Computed values

r²SCAN on HSE06 geometries gives the carbon-silicon pair (C_{N}–Si_{Al}) in wurtzite AlN in P6₃mc (charge +1, spin 1/2, about Cs symmetry, nucleus: Al with 4 N at 1.88 to 1.93 Å, 4.81 Å from the atom with the most spin) (remark: the isotropic part lacks core polarization) a ²⁷Al isotropic hyperfine coupling constant of 4.00 MHz and a ²⁷Al dipolar hyperfine coupling b (A_∥ = a_iso + 2b) of 1.65 MHz.
PBEsol on HSE06 geometries gives Zn on Al's site next to a vacancy of O in alpha-Al2O3 in R-3c (charge 0, spin 1/2, about C1 symmetry, nucleus: Al with 5 O at 1.83 to 1.95 Å, 3.09 Å from the atom with the most spin) (remark: the isotropic part lacks core polarization) a ²⁷Al isotropic hyperfine coupling constant of 142 MHz and a ²⁷Al dipolar hyperfine coupling b (A_∥ = a_iso + 2b) of 12.3 MHz.